YBi3Cr4O12 in Pm by r²SCAN+U → ⟨V$_{Bader}$⟩(Y) 12.2 Å3, ⟨V$_{Bader}$⟩(Bi) 16.1 Å3, ⟨V$_{Bader}$⟩(Cr) 7.5 Å3, ⟨V$_{Bader}$⟩(O) 11.6 Å3
Ca5Cu3 in P4/mmm by r2SCAN meta-GGA → ρλ along the worst axis 15.4 ×10⁻¹⁶ Ω m²